{"formula": "MgSn₂O₃", "sg": "Pnma, No. 62", "xc": "r²SCAN", "band gap pressure coefficient [meV/GPa]": -49.3, "theoretical band-gap deformation potential dE_g/d ln V [eV]": 2.32, "theoretical rate of change of the minimum vertical gap with the natural logarithm of volume [eV]": 3.39, "hydrostatic bulk modulus [GPa]": 46.9}